LAK on r2SCAN geometries run on amorphous InGaZnO4, O atom (bonded to 1 In, 2 Ga and 1 Zn; 2.90 Å from the defect) at an O vacancy (charge +2; the missing O was bonded to 1 In, 1 Ga and 1 Zn; nearest metals Zn at 2.0 Å, Ga at 2.3 Å, In at 2.5 Å, Ga at 3.1 Å and Ga at 3.3 Å) (remark: such values missed their lab check; a learned potential made the glass) finished: ¹⁷O quadrupolar coupling constant C_Q = -3.37 MHz